DFT results

At the PET-MAD-S 1.6 (machine-learned potential) level, BaCaCdAs2 [Cmc21] (remark: without LO-TO splitting) shows an ω_max(Γ) of 237 1/cm.

According to r2SCAN meta-GGA, AgHg2InSe4 [I-42m] ((001) in-plane biaxial strain of -3%) (remark: without LO-TO splitting) has an ω_max(Γ) of 206 1/cm.

At the r2SCAN meta-GGA level, Hf6NiGe2 [P-62m] (under uniaxial strain of +1% in the [0001] direction) (remark: without LO-TO splitting) shows an ω_max(Γ) of 223 1/cm.

At the r2SCAN meta-GGA level, Ag8SF6 [R-3] (+1.5% biaxial strain in the (10-10) plane, other dimensions held) (remark: without LO-TO splitting) shows an ω_max(Γ) of 338 1/cm.

At the PET-OMat-S (machine-learned potential) level, Cd8S6SeTe [R3m] (remark: without LO-TO splitting) shows an ω_max(Γ) of 279 1/cm.

According to r2SCAN meta-GGA, TaBiV2O10 [Amm2] (remark: without LO-TO splitting) has an ω_max(Γ) of 977 1/cm.

According to r2SCAN meta-GGA, Ba3CaTe4 [Cmmm] ((001) in-plane biaxial strain of -2%) (remark: without LO-TO splitting) has an ω_max(Γ) of 155 1/cm.

According to HSE06+D3, B2Cl3I3 [P-6] (remark: without LO-TO splitting) has an ω_max(Γ) of 952 1/cm.

According to r2SCAN meta-GGA, Li2TlAsI6 [R-3] (under uniaxial strain of +1% in the [0001] direction) (remark: without LO-TO splitting) has an ω_max(Γ) of 237 1/cm.

At the DFT (PBEsol) level, LuAgOS [Cmme] (remark: without LO-TO splitting) shows an ω_max(Γ) of 539 1/cm.

At the DFT (PBEsol) level, K2TeO3 [Cc] (remark: without LO-TO splitting) shows an ω_max(Γ) of 702 1/cm.

At the PET-OMAD-S (machine-learned potential) level, Pb3HgSnTe5 [R3m] (remark: without LO-TO splitting) shows an ω_max(Γ) of 128 1/cm.

According to r²SCAN+rVV10, Sc2SeTe2 [R-3m] (+2.25% shear strain between [1-100] and [11-20]) (remark: without LO-TO splitting) has an ω_max(Γ) of 271 1/cm.

At the DFT (PBEsol) level, LaYFe2Ge2Si4 [Amm2] (remark: without LO-TO splitting) shows an ω_max(Γ) of 429 1/cm.

At the HSE06 hybrid DFT level, Cd3Zn2Te5 [R3m] (+3% uniaxial deformation along [11-20], cell otherwise fixed) (remark: without LO-TO splitting) shows an ω_max(Γ) of 180 1/cm.

According to MACE-MPA-0+D3(BJ) (machine-learned potential), CdZn4Se4Te [Imm2] (pressure: 2 GPa) (remark: without LO-TO splitting) has an ω_max(Γ) of 240 1/cm.

At the r2SCAN meta-GGA level, LiInSSe [I2_12_12_1] (under uniaxial strain of -1.5% in the [100] direction) (remark: without LO-TO splitting) shows an ω_max(Γ) of 360 1/cm.

At the r2SCAN meta-GGA level, As3GaN4 [P3m1] (remark: without LO-TO splitting) shows an ω_max(Γ) of 604 1/cm.

According to PET-OMAD-S (machine-learned potential), MgCuZnCdSe4 [I-4] (pressure: 6 GPa) (remark: without LO-TO splitting) has an ω_max(Γ) of 329 1/cm.

At the PET-OMat-S (machine-learned potential) level, monoclinic Cu2GeS3 ((001) in-plane biaxial strain of +1.5%, no out-of-plane cell relaxation) (remark: without LO-TO splitting) shows an ω_max(Γ) of 356 1/cm.

According to HISS, L12 Fe3Ga (remark: without LO-TO splitting) has an ω_max(Γ) of 284 1/cm.

According to DFT (PBEsol), TaNiSi [F-43m] ((001) in-plane biaxial strain of -2%) (remark: without LO-TO splitting) has an ω_max(Γ) of 333 1/cm.

According to HSE06 hybrid DFT, BaAlGeF [P4/nmm] (remark: without LO-TO splitting) has an ω_max(Γ) of 335 1/cm.

According to SevenNet-0 (machine-learned potential), Mg5InSi [P4/mmm] (remark: without LO-TO splitting) has an ω_max(Γ) of 241 1/cm.